DFT results

formula; space group; case; functional; result
AuCuRb2S2; C2/m; -; PBEsol; "lowest optical phonon at the zone centre (negative if imaginary) 37.22 cm⁻¹; mean electronic relative permittivity 4.846; long-wavelength refractive index (mean over directions) 2.201"
As4Ca3Cd2Cu2; P-3m1; -; PET-MAD-S 1.6+D3(BJ) (machine-learned potential); lowest optical phonon at the zone centre (negative if imaginary) 50.58 cm⁻¹
HfPtS4; P-3m1; (0001)-plane biaxial strain: -1%; r²SCAN+D3(BJ); lowest optical phonon at the zone centre (negative if imaginary) 26.96 cm⁻¹
CsMgAgS2; Cmme; +1.5% biaxial strain in the (010) plane; HISS+SOC; lowest optical phonon at the zone centre (negative if imaginary) 23.53 cm⁻¹
AuH5Rb2; I4mm; (001)-plane biaxial strain: +1.2%; r2SCAN; lowest optical phonon at the zone centre (negative if imaginary) 62.49 cm⁻¹
H4NF; P-43m; +4.5% shear strain between [110] and [001]; SevenNet-0 (machine-learned potential); lowest optical phonon at the zone centre (negative if imaginary) 186.5 cm⁻¹
Pb4SSe2Te; R3m; under biaxial strain of +3% in the (11-20) plane, other dimensions fixed; PBEsol; lowest optical phonon at the zone centre (negative if imaginary) 26.11 cm⁻¹
Ti3S4Se2; P3m1; on the lattice of Ge3S4Se2; rVV10; lowest optical phonon at the zone centre (negative if imaginary) 22.76 cm⁻¹
Y2ZnIn; P4/mmm; -2.4% uniaxial strain along [001]; HSE06; lowest optical phonon at the zone centre (negative if imaginary) 105.7 cm⁻¹
YCuZnAl; R3m; -; PET-MAD-S 1.6 (machine-learned potential); lowest optical phonon at the zone centre (negative if imaginary) 123.7 cm⁻¹
AgBaNaSe4V; I-4; -; r2SCAN; lowest optical phonon at the zone centre (negative if imaginary) 20.38 cm⁻¹
IrRhSnTi; I-4m2; -; SevenNet-0 (machine-learned potential); lowest optical phonon at the zone centre (negative if imaginary) 55.66 cm⁻¹